Computed values

compound & case & functional & remark & thermochemical threshold at 0 K [eV] \\
\hline
gas-phase dissociative electron attachment e⁻ + AlMe(OiPr) → Al(OiPr) + CH3⁻ & - & r2SCAN-D4//ωB97X-D3(BJ) & not checked against measurements & 1.61 \\
gas-phase dissociative ionization e⁻ + AlH(OMe) → Al(OMe)⁺ + H + 2 e⁻ & - & ωB97M-V//ωB97X-D3(BJ) & not checked against measurements & 10.12 \\
gas-phase ion-pair formation e⁻ + SiMe2(OEt) → SiMe2⁻ + OEt⁺ (rearranged) + e⁻ & - & ωB97M-V//ωB97X-D3(BJ) & not checked against measurements & 9.53 \\
gas-phase dissociative electron attachment e⁻ + PhPO3H2 → Ph⁻ + PO(OH)2 & parent molecule: phenylphosphonic acid & ωB97M-V//ωB97X-D3(BJ) & not checked against measurements & 3.28 \\
reaction PtI$_{4}$(g) + e⁻ → PtI$_{3}$(g) + I⁻(g) & - & PBE0-D3(BJ)//ωB97X-D3(BJ) & not checked against measurements & -1.72 \\
polar dissociation of an isolated MoH$_{6}$ molecule by electron impact to isomerized MoH$_{5}$⁺ and H⁻ & - & PBE0-D3(BJ)//ωB97X-D3(BJ) & not checked against measurements & 9.35 \\
the gas-phase dissociative ionization e⁻ + BCl2(OiPr) → BCl(OiPr)⁺ + Cl + 2 e⁻ & - & B2GP-PLYP-D3(BJ)//ωB97X-D3(BJ) & not checked against measurements & 11.27 \\
gas-phase dissociative ionization e⁻ + Ge(OH)(dmap) → Ge(OH) + dmap⁺ (rearranged) + 2 e⁻ & dmap: 1-dimethylamino-2-propoxo & r2SCAN-D4//ωB97X-D3(BJ) & not checked against measurements & 9.29 \\